Simulation summary

GeSc₂STe₃ in R3m, biaxially strained by +1% in the (0001) plane, cell otherwise fixed; r2SCAN; calculated band gap: 0.00 eV